Computed values

Calculations on ScCl3 (R-3) with DFT-HSE06 yield a unit cell dimension a of 6.457 angstrom and a c-axis lattice parameter of 20.284 angstrom. In experiments on it, a = 6.384, c = 17.78 Å (BiI3 type).

Calculations on cubic Laves phase Pt2Tm with B3LYP yield a unit cell dimension a of 7.698 angstrom. As measured, it has a = 7.556 Å (MgCu2 type (C15)).